An In atom (bonded to 5 O; 3.38 Å from the defect) at an O vacancy (charge 0; the missing O was bonded to 2 In and 1 Ga; nearest metals In at 1.5 Å, Ga at 1.9 Å, Zn at 3.0 Å, In at 3.1 Å and Ga at 3.4 Å) in low-density amorphous InGaZnO4 (4.75 g/cm³) was studied in DFT (r2SCAN) (remark: such values missed their lab check, which had only other elements; a learned potential made the glass; includes a lasting rearrangement of the glass), where its quadrupole coupling C_Q of ¹¹⁵In equals -92 MHz and its field-gradient asymmetry η equals 0.46.
An In atom (bonded to 5 O at 2.06 to 2.13 Å) in amorphous In-Ga-Zn-O (In:Ga:Zn = 10:1:1) (pristine, quenched model 1) was studied in r2SCAN with semicore states (remark: such values missed their lab check, which had only other elements; a learned potential made the glass), where its quadrupole coupling C_Q of ¹¹⁵In equals 292 MHz.
An In atom (bonded to 6 O; 2.51 Å from the defect) at interstitial H (charge +1; as a hydroxyl; nearest metals In at 2.3 Å, In at 2.5 Å, In at 2.6 Å, Ga at 2.6 Å and In at 3.2 Å) in amorphous In-Ga-Zn-O (In:Ga:Zn = 5:1:3) was studied in DFT (r2SCAN) (remark: such values missed their lab check, which had only other elements; a learned potential made the glass), where its quadrupole coupling C_Q of ¹¹⁵In equals 185 MHz and its field-gradient asymmetry η equals 0.67.
Within HSE06 on r2SCAN geometries, an In atom (bonded to 6 O at 2.06 to 2.31 Å) in amorphous In-Ga-Zn-O (In:Ga:Zn = 2:3:1) (pristine, quenched model 2) (remark: such values missed their lab check, which had only other elements; a learned potential made the glass; the sign means little, as η is near 1) is found to have a quadrupole coupling C_Q of ¹¹⁵In of 212 MHz.
An In atom (bonded to 6 O; to 5 O without the defect; 2.48 Å from the defect) at interstitial H (charge +1; as a hydroxyl; nearest metals Zn at 2.3 Å, In at 2.5 Å, Zn at 2.7 Å, Zn at 2.7 Å and Zn at 2.8 Å) in amorphous In-Zn oxide (In:Zn = 1:3) was studied in HSE06 on r2SCAN geometries (remark: such values missed their lab check, which had only other elements; a learned potential made the glass; includes a lasting rearrangement of the glass), where its quadrupole coupling C_Q of ¹¹⁵In equals -265 MHz.
An In atom (bonded to 5 O; 3.97 Å from the defect) at interstitial H (charge -1; as H on metal; nearest metals In at 1.9 Å, In at 2.0 Å, In at 2.8 Å, In at 2.8 Å and In at 3.3 Å) in am-In2O3 was studied in DFT (r2SCAN) (remark: such values missed their lab check, which had only other elements; a learned potential made the glass; usually not the lowest form at this charge), where its quadrupole coupling C_Q of ¹¹⁵In equals 180 MHz and its field-gradient asymmetry η equals 0.84.
An In atom (bonded to 6 O at 2.07 to 2.49 Å) in amorphous In-Ga-Zn-O (In:Ga:Zn = 2:2:1) (pristine, quenched model 8) was studied in r2SCAN with semicore states (remark: such values missed their lab check, which had only other elements; a learned potential made the glass), where its quadrupole coupling C_Q of ¹¹⁵In equals -306 MHz.
Within HSE06 on r2SCAN geometries, an In atom (bonded to 5 O; 2.98 Å from the defect) at interstitial H (charge +1; as a hydroxyl; nearest metals In at 2.7 Å, Ga at 2.7 Å, In at 2.7 Å, In at 2.8 Å and In at 2.9 Å) in amorphous In-Ga-Zn-O (In:Ga:Zn = 4:1:1) (remark: such values missed their lab check, which had only other elements; a learned potential made the glass) is found to have a quadrupole coupling C_Q of ¹¹⁵In of -306 MHz.
Within r2SCAN with semicore states, an In atom (bonded to 6 O at 2.11 to 2.34 Å) in a-InZnO (In:Zn = 1:1) (pristine, quenched model 4) (remark: such values missed their lab check, which had only other elements; a learned potential made the glass) is found to have a quadrupole coupling C_Q of ¹¹⁵In of -118 MHz.
An In atom (bonded to 6 O; 2.71 Å from the defect) at interstitial H (charge -1; as H on metal; nearest metals In at 1.8 Å, Ga at 2.6 Å, Zn at 2.7 Å, Zn at 2.7 Å and In at 2.7 Å) in amorphous In-Ga-Zn-O (In:Ga:Zn = 2:1:1) was studied in LAK on r2SCAN geometries (remark: such values missed their lab check, which had only other elements; a learned potential made the glass; usually not the lowest form at this charge; includes a lasting rearrangement of the glass), where its quadrupole coupling C_Q of ¹¹⁵In equals -178 MHz.
Within HSE06 on r2SCAN geometries, an In atom (bonded to 5 O at 2.09 to 2.19 Å) in amorphous In-Ga-Zn-O (In:Ga:Zn = 4:2:3) (pristine, quenched model 3) (remark: such values missed their lab check, which had only other elements; a learned potential made the glass) is found to have a quadrupole coupling C_Q of ¹¹⁵In of 128 MHz.
An In atom (bonded to 4 O and 1 H; to 5 O without the defect; 1.87 Å from the defect) at an O vacancy holding one H (charge -1; as H on metal; the missing O was bonded to 4 In; nearest metals In at 1.9 Å, In at 2.0 Å, In at 2.3 Å, In at 2.3 Å and Ga at 3.5 Å) in amorphous In-Ga-Zn-O (In:Ga:Zn = 3:1:2) was studied in DFT (r2SCAN) (remark: such values missed their lab check, which had only other elements; a learned potential made the glass; metals trap two of the electrons, and in HSE06 such forms are almost never as stable as charge +1), where its quadrupole coupling C_Q of ¹¹⁵In equals -89 MHz and its field-gradient asymmetry η equals 0.11.